According to r²SCAN, a (10-10)-oriented surface of hexagonal Zr6MnGe2 [No. 189] (outermost layer Zr, subsurface Ge) has an outward relaxation of surface Zr atoms relative to the slab center of -0.25 Å.

At the r²SCAN level, a (110)-oriented surface of orthorhombic BaFeN2 [No. 64] (outermost layer BaN, subsurface N) shows an outward relaxation of surface Ba atoms relative to the slab center of -0.06 Å and an outward relaxation of surface N atoms relative to the slab center of -0.36 Å.

According to r²SCAN, the (010) surface of K3AuSn4 [Pmmn] (ending in K over Sn) (remark: The ionisation energy lies outside the usual range, so it may be wrong) has an outward relaxation of surface K atoms relative to the slab center of -0.22 Å.

According to r2SCAN+U, a (10-14)-oriented surface of huanghoite (BaCe(CO3)2F) (outermost layer O, subsurface 2 O (out of CO2), a half-occupied layer of C, C (out of CO2), 2 O, F and O) has an outward relaxation of surface O atoms relative to the slab center of -1.45 Å.

At the r²SCAN level, a (0001)-oriented surface of hexagonal SrGaGe [No. 194] (outermost layer a half-occupied layer of Sr, subsurface Ge) shows an outward relaxation of surface Sr atoms relative to the slab center of -0.23 Å.

At the r²SCAN level, a (001)-oriented surface of orthorhombic La3BiO7 [No. 63] (outermost layer a half-occupied layer of LaBi, subsurface 2 O) shows an outward relaxation of surface La atoms relative to the slab center of -0.39 Å and an outward relaxation of surface Bi atoms relative to the slab center of 0.12 Å.

At the r²SCAN level, the (10-11) surface of ScRh3Si7 [R-3c] (ending in half a plane of RhSi over Si, Si, RhSi and Sc) shows an outward relaxation of surface Si atoms relative to the slab center of -0.04 Å and an outward relaxation of surface Rh atoms relative to the slab center of -0.39 Å.

At the r²SCAN level, a (11-20)-oriented surface of hexagonal CaRh3B2 [No. 191] (outermost layer a half-occupied layer of Rh, subsurface CaRhB2) shows an outward relaxation of surface Rh atoms relative to the slab center of -0.07 Å.